First-principles data

Meep, on r²SCAN+rVV10 with the gap of HSE06 predicts that Bi3SbSe3 in P21/m has an extinction ratio of the wire grid at 248 nm of 20.6 dB and a transmission of the wire grid at 248 nm of 50 %. r2SCAN gives rhombohedral Hf15TiO32 in R3m a mass per unit volume of 10.26 g cm⁻³ and an E_coh per atom of 7.69 eV atom⁻¹. r2SCAN predicts that HfZr5C6 in C2/m has a bulk modulus B0 of 233 GPa. r²SCAN+rVV10, from the Fermi surface gives tetragonal Nd2BiN2 in I4/mmm a mean plasma frequency of 4.15 eV. r2SCAN gives Cs4Sn2Br3Cl9 in Amm2 a mass per unit volume of 3.68 g cm⁻³, an energy above the lowest-energy combination of other phases of 3 meV/atom and an E_coh per atom of 3.09 eV atom⁻¹. r²SCAN with spin-orbit coupling gives orthorhombic SrWON2 in Pca21 a spin splitting at the top of the valence band with the r2SCAN meta-GGA of 0.000 meV, a linear spin-splitting coefficient at the valence band maximum (r2SCAN) of 0.04 eV Å, a r2SCAN Rashba fraction of the VBM spin texture of 0.00 %, a conduction-band-edge spin splitting calculated with r²SCAN of 74 meV and a r2SCAN k-linear spin-splitting coefficient at the CBM of 0.42 eV Å. HSEsol predicts that hexagonal VO in P63/mmc has a calculated minimum direct band gap of 3.38 eV, a mass per unit volume of 5.87 g cm⁻³ and an energy above the lowest-energy combination of other phases of 20 meV/atom. Experiment gives VO (rock salt, Fm-3m) a density of 5.55 g/cm³ (298.15 K, highly defective lattice, about 15% below X-ray density, pyknometry). r2SCAN gives AgCd3 in P-6m2 a bulk modulus B0 of 68 GPa. r²SCAN+U gives monoclinic VOF in P21/m a volume per atom of 12.1 Å^3/atom. r2SCAN predicts that hexagonal Li2PtGe3 in P63/mmc has a total magnetic moment per atom of 0.00 μB/atom. HSE06 gives monoclinic Na3Sm5Rh5Ta3O24 in P21/m (remark: 4f levels left out) a calculated minimum direct band gap of 2.44 eV. r2SCAN gives orthorhombic Li2NiIr2Zn in Amm2 a volume per atom of 12.6 Å^3/atom. r2SCAN gives triclinic Li2Cd3GeTe4S2 in P1 a total magnetic moment per atom of 0.00 μB/atom. r²SCAN+rVV10 gives rhombohedral Ba2PI in R3m a total magnetic moment per atom of 0.00 μB/atom. r²SCAN+U predicts that the (011) surface of LiNiPO4 in Pnma has a surface energy per unit area of 1.00 J/m2. strained cells' stresses (r²SCAN+rVV10) predicts that monoclinic ScSbTe3 in C2/c (temperature: 600, bands: hse06, carriers: holes, doping: 19) has a longitudinal elastic constant cl (input to AMSET) of 49 GPa. phonons at Γ and the response to a field (r²SCAN) gives rutile TiO2 in P42/mnm (temperature: 900, bands: hse06, carriers: holes, doping: 19) an effective PO phonon energy ħω_PO of 92 meV. r2SCAN gives monoclinic Tl3In3Se2S4 in C2/m an optical dielectric constant of 9.48, a lowest optical phonon frequency of 23 1/cm, a highest Γ-point phonon frequency including LO–TO splitting of 268 1/cm, a highest principal index of refraction of 3.34 and a mean Born dynamical charge on In of 4.12 e. r2SCAN predicts that rhombohedral NbMo2C2 in R-3m has a total magnetic moment per atom of 0.00 μB/atom. r²SCAN+rVV10 predicts that tetragonal Be2GeSe4 in I-4 has a calculated bandgap of 1.28 eV. r2SCAN predicts that tetragonal Tl2GaGe2Si2BO12 in I41 has a maximum directional lattice thermal conductivity at room temperature from the Boltzmann transport equation with r2SCAN of 0.88 W/(m K). r2SCAN predicts that a (0001) slab of hexagonal YZr2B6 in P6/mmm has a WF of 3.18 eV. r²SCAN, quasi-harmonic to first order predicts that rhombohedral Be2ScSbO6 in R-3 has a mean linear thermal expansion coefficient at room temperature from r2SCAN of 3.7 ×10⁻⁶ K⁻¹, an average linear thermal expansion coefficient from 300 to 1000 K calculated with r2SCAN of 5.3 ×10⁻⁶ K⁻¹, a mode-averaged Grüneisen parameter at room temperature calculated with the r²SCAN functional of 0.75 and a r2SCAN thermal pressure coefficient at room temperature of 2.05 MPa/K. r2SCAN gives a (110) slab of triclinic Mg4ZrN4 in P-1 (remark: may be polar) a surface energy per unit area of 1.50 J/m2. r2SCAN predicts that cubic TcGe in P213 has a mass per unit volume of 9.76 g cm⁻³, an energy above the lowest-energy combination of other phases of 14 meV/atom, an E_coh per atom of 5.22 eV atom⁻¹ and a density of states at the Fermi level of 0.76 per eV per atom. HSE06 predicts that tetragonal LaGd4Y3O8Te2F4 in P4mm has a mass per unit volume of 6.78 g cm⁻³ and an energy above the lowest-energy combination of other phases of 25 meV/atom. r²SCAN+rVV10 gives Zn7BeTe8 in F-43m a bulk modulus B0 of 53 GPa. r²SCAN+rVV10 predicts that hexagonal IrCuSb in P63/mmc has a mass per unit volume of 12.94 g cm⁻³, an E_coh per atom of 4.65 eV atom⁻¹ and a density of states at the Fermi level of 0.47 per eV per atom. r²SCAN+rVV10 predicts that hexagonal Si2CN4 in P63/m has a bulk modulus B0 of 177 GPa. r2SCAN predicts that antiperovskite Y3AlC has a volume per atom of 23.3 Å^3/atom. r2SCAN predicts that orthorhombic Be4Ge3O10 in Pmn21 has a volume per atom of 8.2 Å^3/atom. r2SCAN gives a (100) slab of monoclinic RuPtAl2 in P21 a WF of 4.86 eV.